With DFT (PBEsol), we obtain for Ca4Cu4SbAs3 [I4mm] (remark: without LO-TO splitting) a highest optical phonon frequency at Γ of 229 cm^-1.